First-principles data

Within DFT-PBEsol, the (110) face of tetragonal intermetallic Co2Ni (space group I4/mmm) (slab thickness = 5.2 Å) is found to have a nearest-neighbor distance averaged over all atoms of 2.404 angstrom, a film thickness measured between the outermost atomic centers of 3.389 angstrom and a min. internuclear distance of 2.397 angstrom. Within DFT-HSE06, the (100) surface of K2TlPO4 (space group Imm2) (8.5 Å film) is found to have a nearest-neighbor distance averaged over all atoms of 1.917 angstrom, a film thickness measured between the outermost atomic centers of 7.926 angstrom and a min. internuclear distance of 1.520 angstrom. Within DFT-r2SCAN, the (100) face of tetragonal SrZn2AlSi (strontium zinc aluminum silicide) (space group I4mm) (slab thickness = 8.5 Å) is found to have a nearest-neighbor distance averaged over all atoms of 2.656 angstrom, a film thickness measured between the outermost atomic centers of 6.723 angstrom and a min. internuclear distance of 2.446 angstrom. The (0001) surface of RhPt2Ga2 (space group P-3m1) (10.4 Å film) was studied in DFT-r2SCAN, where its nearest-neighbor distance averaged over all atoms equals 2.485 angstrom, its film thickness measured between the outermost atomic centers equals 8.293 angstrom and its min. internuclear distance equals 2.421 angstrom. Within DFT-r2SCAN, the (10-10) face of trigonal intermetallic ZrNi3Zn2 (space group P-3m1) (slab thickness = 3.6 Å) is found to have a nearest-neighbor distance averaged over all atoms of 2.360 angstrom, a film thickness measured between the outermost atomic centers of 2.596 angstrom and a min. internuclear distance of 2.293 angstrom. Within DFT-HSE06, the (110) face of tetragonal ordered Sr0.8Ca0.2Te (space group I4/mmm) (slab thickness = 6.6 Å) is found to have a nearest-neighbor distance averaged over all atoms of 3.246 angstrom, a film thickness measured between the outermost atomic centers of 3.532 angstrom and a min. internuclear distance of 3.112 angstrom. The (11-20) face of hexagonal LaZnSi (lanthanum zinc silicide) (space group P63/mmc) (slab thickness = 8.3 Å) was studied in DFT-r2SCAN, where its nearest-neighbor distance averaged over all atoms equals 2.643 angstrom, its film thickness measured between the outermost atomic centers equals 6.250 angstrom and its min. internuclear distance equals 2.373 angstrom. The (100) face of orthorhombic SmCoGe (samarium cobalt germanide) (space group Pnma) (slab thickness = 10.9 Å) was studied in DFT-PBEsol, where its nearest-neighbor distance averaged over all atoms equals 2.471 angstrom, its film thickness measured between the outermost atomic centers equals 10.04 angstrom and its min. internuclear distance equals 2.271 angstrom.